Computed values

magnesium tin iodide MgSn₂I₆ (space group C2/m, #12) / DFT-LDA (remark: doubtful: it includes the strain energy of another functional's geometry) / ΔH_f -1.0 eV atom⁻¹
MnSTe (space group F-43m, #216) / LAK / ΔH_f -0.1 eV atom⁻¹
Cu2SiSe3 (space group Cm), Cm order / DFT-LDA (remark: doubtful: it includes the strain energy of another functional's geometry) / ΔH_f -0.2 eV atom⁻¹
CrInO4 (space group P-3m1) / DFT (PBEsol) / ΔH_f -1.7 eV atom⁻¹